DFT results

crystal, symmetry, case, functional, formation energy from the elements [eV/atom], experiment
Na2CoNH2, Immm, -, DFT (r2SCAN), -0.08, -
Hf5Ga4Pb, Pmmn, -, DFT (r2SCAN), -0.45, -
Co₂AlSi₂, "P3m1, no. 156", -, DFT (r2SCAN), -0.48, -
K₃NCl₆, "P3, no. 143", -, DFT (r2SCAN), -1.33, -
SrHgS₂, "R-3m, no. 166", -, hybrid DFT (HSE06), -1.12, -
Cd2Al2Te5, P1, -, DFT (r2SCAN), -0.57, -
ordered V₃Ga₀.₅Al₀.₅, "Pm-3, no. 200", -, DFT (PBE), -0.16, -
TcO(SeO₃), "P2₁/m, no. 11", -, r2SCAN+rVV10, -1.15, -
CsPbBr₃, "Pmmn, no. 59", -, HSEsol, -1.39, -
Na₅AuSb₂, "P6₃/mmc, no. 194", non-spin-polarized, DFT (r2SCAN), -0.55, -
SnSe₂, "I4/mcm, no. 140", -, DFT (PBE), -0.22, SnSe2 (P-3m1): formation enthalpy = -121.34 kJ/mol
Cs₂AgF₅, "C2/m, no. 12", -, DFT (r2SCAN), -2.12, -
MnFeF₄, "C2/m, no. 12", -, r2SCAN+U, -2.68, -
Fe₂VO₄, "C2/m, no. 12", -, r2SCAN+U, -1.88, -
CeMg₃Al₃C₃, "R-3m, no. 166", -, DFT (r2SCAN), -0.20, -
Ra₂ZnWO₆, "R-3m, no. 166", -, DFT (r2SCAN), -2.61, -
NaMn₂F₆, "C2, no. 5", -, r2SCAN+U, -2.88, -
Mn₂O(SO₄), "I4₁/amd, no. 141", -, r2SCAN+U+rVV10, -1.82, -
Cs₂CoMnF₆, "Fm-3m, no. 225", -, r2SCAN+rVV10, -2.82, -
TiCu₄Be, "P-6m2, no. 187", -, DFT (r2SCAN), -0.03, -
UTaN3, Pnma, -, DFT (r2SCAN), -1.36, -
MgPtO₃, "R3c, no. 161", -, vdW-DF-cx, -1.49, -
MnFe₂Sn₂O₇(OH)₃, "Pmn2₁, no. 31", -, DFT (r2SCAN), -1.59, -
CsCrI3, C2/c, -, DFT (PBE), -0.82, -